An O atom (bonded to 1 Ga and 3 Zn; 2.85 Å from the defect) at an O vacancy with one H 3.9 Å away (charge -1; as H on metal; the missing O was bonded to 3 Ga; the metals nearest to the vacant site are Ga at 1.3 Å, Ga at 1.5 Å, Zn at 1.8 Å, Zn at 3.2 Å and Zn at 3.3 Å) in a-Ga-Zn-O (cation ratio Ga:Zn = 1:1) was studied in DFT (r2SCAN) (remark: not checked against measurements; a learned potential made the glass; metals trap two of the electrons; without the cell's charged background, about 0.2 eV higher per unit of positive charge; with the core hole its sign may differ), where its O 1s BE shift (initial state only) vs. mean O BE of the defect-free film equals 0.56 eV and its initial-state contribution to the O 1s binding energy shift, referenced to the same atom with no defect present equals 0.10 eV. O absorbed interstitially beneath the Si/Ti mixed-terminated (131) surface of C54-type TiSi₂ (lattice labelled with a < b < c, θ = 1.4 O atoms nm⁻², preferred site no more than 2.15 Å deep) was studied in RPBE on rescaled rev-vdW-DF2 geometries (remark: the same calculation in rev-vdW-DF2 missed its lab check on pure metals; run without spin, though it may be magnetic), where its E_abs (O reference: H₂O(g) − H₂(g), exothermic if < 0) equals 0.75 eV and its relative energy vs. surface O equals 2.28 eV. Within DFT (r2SCAN), an excess Au atom in non-crystalline W₆₄B₂₀N₁₆ (geometry-optimized from the largest cavities, site average) (remark: this method missed its lab check; a learned potential made the glass; other atoms move most in some hops; the glass settled further at some sites; single hops understate the barrier to diffusion) is found to have a smallest single-jump activation barrier of 2.13 eV and an E_sol at the TS of the minimum-barrier hop (vs. bulk Au) of 3.51 eV. The band of the free O-H stretch of hydrogen-bonded OH2 bonded to Mg (one mode per cell) at the reacting site before the step Mg-O-H* + Hf(NMe2)4 → Mg-O-Hf(NMe2)3* + HNMe2 (earlier: MgCp2 binds at O-H and loses Cp as CpH, then H2O replaces the grafted group's Cp with OH, releasing CpH) on (101)-oriented alpha-cristobalite SiO₂ with 4.9 Q3 Si-OH surface sites per nm² (computational cell 1.6 nm² in area) was studied in r2SCAN+rVV10 (remark: other bonds also changed, which the equation doesn't show), where its average interatomic distance in the bonds that stretch equals 0.961 Å and its bond-projected interatomic force constant in Cartesian coordinates equals 49.8 eV/Å². the dissociation of aqueous [Co(C₂H₃N₃)₂(H₂O)₄]²⁺ into [Co(C₂H₂N₃)(C₂H₃N₃)(H₂O)₄]⁺ and H⁺ (ligand, in any protonation state: 1,2,4-triazole) was studied in PBE0-D3(BJ)/SMD//B3LYP-D4 with no outer waters and a literature proton hydration energy (remark: the same calculation in ωB97M-V/SMD missed its lab check; the method's mean absolute error on like measurements is 4.1 log units), where its −log K_a at 25 °C equals 7.2. Within rev-vdW-DF2, the dissociation of adsorbed SiH₃CH₃ into adsorbed SiH₂CH₃ and H on the I-covered, Si-terminated Mo₃Si(110) surface (5.9 I nm⁻²) (slab area 1.35 × 10⁻¹⁴ cm² per cell) (remark: the layer rearranges into a higher form than its reference, and a lower one may exist; getting through the layer probably has a higher barrier) is found to have a length of the breaking Si-H bond in the transition state of 2.11 Å, a rigid-slab imaginary frequency at the first-order saddle point, given as a positive number of 357 cm⁻¹, a net QTAIM charge on the adsorbate in the transition state of -0.58 e and a zero-point energy correction to the forward activation energy of -0.08 eV. Within HSE06+D3(BJ)//r2SCAN+rVV10, the Mg_2 cluster on α-Al₂O₃(0001) hydroxylated with 15.3 bridging OH per nm² (unreacted with the surface) (remark: the same calculation in r2SCAN+rVV10 missed its lab check; the flat form isn't level) is found to have an energy of the non-flat (heaped or upright) geometry referenced to the flat-lying geometry of 0.02 eV. Within PBEsol (partly with r2SCAN force constants) + T-matrix and Boltzmann transport, Sr on In's site in ZnInGaO4 (R3m) (ordered model, charge -1, no free-carrier scattering, 1e20 defects/cm³) (remark: the same calculation in r2SCAN missed its lab check on dopants that give free carriers; the real, disordered material conducts heat much less well) is found to have an average phonon-defect relaxation rate 1/τ at 0.5 THz, mass mismatch only of 0.00097 ns⁻¹, an average phonon-defect relaxation rate 1/τ at 1 THz, mass mismatch only of 0.015 ns⁻¹, an average phonon-defect relaxation rate 1/τ at 1.5 THz, mass mismatch only of 0.083 ns⁻¹, an average phonon-defect relaxation rate 1/τ at 2 THz, mass mismatch only of 0.23 ns⁻¹, an average phonon-defect relaxation rate 1/τ at 3 THz, mass mismatch only of 10 ns⁻¹ and an average phonon-defect relaxation rate 1/τ at 4 THz, mass mismatch only of 6.0 ns⁻¹. Al(CH₃)₂Cl(ad) → Al(CH₃)₂(ad) + Cl(ad) on Al/Ir-terminated IrAl(110) precovered with 3.9 × 10¹⁴ Al atoms/cm² (slab area 1.02 × 10⁻¹⁴ cm² per cell) was studied in rev-vdW-DF2 (remark: this method missed its lab check on clean surfaces' barriers; the clean surface's value is doubtful), where its transition-state energy relative to that on the clean surface, both referenced to the gas phase equals 0.05 eV. Within r2SCAN+rVV10, monoclinic (P21/c) ZrO2 with Ca on 6.25% of the cation sites and compensating vacancies on 3.12% of the O sites (clamped to the polar phase's (001) plane at +2% biaxial strain, in its own lowest orientation, one quasi-random Zr30Ca2O62 cell) is found to have an average Bader charge of Ca of 1.57 e, an average Bader charge of Zr of 2.68 e and an average Bader charge of O of -1.34 e. Within DFT (r2SCAN), an O atom (bonded to 2 In and 2 Zn; 2.65 Å from the defect) at interstitial H (charge -1; as H on metal; nearest metals Zn at 1.7 Å, Zn at 1.8 Å, Zn at 2.4 Å, Zn at 3.0 Å and Zn at 3.3 Å) in a-In-Zn-O (cation ratio In:Zn = 1:3) (remark: not checked against measurements; a learned potential made the glass; it may ionize in a larger cell; usually not the lowest form at this charge; without the cell's charged background, about 0.2 eV higher per unit of positive charge; with the core hole its sign may differ) is found to have an O 1s BE shift (initial state only) vs. mean O BE of the defect-free film of 0.07 eV and an initial-state contribution to the O 1s binding energy shift, referenced to the same atom with no defect present of 0.02 eV. A Ce dopant on an Y site in YAG (yttrium aluminium garnet) was studied in DD-RSH-CAM (remark: a charge may not be stable; less sure for a partly filled d or f shell; the carriers may be the host's own; the host's gap may be too wide; not checked against measurements), where its (0/-) charge transition level above the VBM equals 7.48 eV and its (0/-) charge transition level below the CBM equals 0.60 eV. A Si dopant on an As site paired with a Zn dopant on a Ga site in zinc-blende gallium monoarsenide (charge -1, spin 1/2, about C3v symmetry, nucleus: As with 4 Ga at 2.45 to 2.48 Å, 3.95 Å from the atom with the most spin, mean of 3 alike) was studied in r2SCAN on HSE06 geometries (remark: rough, as it's sensitive to the k-mesh), where its eQV_zz/h at the ⁷⁵As nucleus equals -6.93 MHz. Within r2SCAN+rVV10, non-polar orthorhombic (Pbcn) HfO2 with Y on 12.5% of the cation sites and W on 6.25% of the cation sites (stress-free, one quasi-random Hf26Y4W2O64 cell) is found to have an effective coordination number (ECN) of O of 2.7 and a mean bond length of oxygen atoms of 2.067 Å. The reaction Fe* + 2 Cl* + 2 NH3(g) → Fe vacancy + FeCl2(NH3)2(g) at a top Fe atom (originally bonded to 5 Cl) on FeCl2(10-14) (1.50 nm² cell) was studied in r2SCAN+rVV10 (remark: not checked against measurements; includes a rearrangement of the surface; the vacancy's form may be peculiar to r2SCAN+rVV10), where its ΔE_overall per atom removed equals 0.23 eV. An O atom (bonded to 2 In, 1 Ga and 1 Zn; 3.65 Å from the defect) at interstitial H (charge +1; as a hydroxyl; nearest metals In at 2.5 Å, In at 2.7 Å, In at 2.8 Å, Zn at 2.9 Å and Zn at 3.1 Å) in amorphous In-Ga-Zn oxide (In:Ga:Zn = 2:1:3) was studied in DFT (r2SCAN) (remark: not checked against measurements; a learned potential made the glass; without the cell's charged background, about 0.2 eV higher per unit of positive charge; with the core hole its sign may differ), where its O 1s BE shift (initial state only) vs. mean O BE of the defect-free film equals 0.38 eV and its initial-state contribution to the O 1s binding energy shift, referenced to the same atom with no defect present equals -0.01 eV.